DFT results

According to ωB97X-D3(BJ), gaseous Rh(O2CH)2⁻ (singlet, anion of: bis(formato)rhodium) has a q_Hirshfeld(Rh) of 0.07 e and a Hirshfeld charge on each formato ligand of -0.54 e.

According to r2SCAN-D4//ωB97X-D3(BJ), the gas-phase dissociative electron attachment e⁻ + tBuCOOH → CH3C(CH2)(CH3)C(O)OH + H⁻ (parent molecule: pivalic acid) (remark: not checked against measurements) has a 0 K thermochemical threshold energy of 3.42 eV.

According to r2SCAN-D4//ωB97X-D3(BJ), the gas-phase dissociative electron attachment e⁻ + GaHMe → GaH + CH3⁻ (remark: not checked against measurements) has a 0 K thermochemical threshold energy of 1.64 eV.

At the RPBE level, a 3-atom Ni cluster on the bare TiN(100) surface (lowest-energy structure found, unreacted with the surface) (remark: the same calculation in r2SCAN+rVV10 missed its lab check) shows an energy released per atom when isolated adatoms aggregate into the cluster (positive if exothermic) of 0.64 eV, an E_(N−1) + E_1 − E_N (adsorbed clusters and isolated adatom) of 0.89 eV, a formation energy per atom relative to the bulk metal of 1.30 eV and an E_b = (E_slab + n E_atom − E_cluster/slab)/n of 2.84 eV.